Q: What does SG4 give for sulfur replacing carbon (S$_{C}$) in AlTi$_{3}$C (R$\bar{3}$m) (1 in 7) (remark: doubtful: it includes the strain energy of another functional's geometry)?
A: The substitution energy is 0.60 eV.